Neutral Si on the Ge site (Si_Ge) in CGe4Si5 (space group I-4) (40 atoms per supercell) was studied in HSEsol, where its calculated maximum gap around the Fermi energy equals 1.087 eV and its calculated E_gap (HOMO-LUMO) equals 1.087 eV.
Within rev-vdW-DF2, ordered MoS0.5Te1.5 (space group Pmn2_1) is found to have an effective mass of electrons of 0.55 m_0.